Calculated properties

We ran GFN1-xTB (tight binding) on GeSi$_{3}$C$_{4}$ (P3m1) (-1% biaxial strain in the (0001) plane) and found that its strain energy is 3.441 meV/atom and its ⟨σ$_{∥}$⟩ (tension positive) is -4.845 GPa.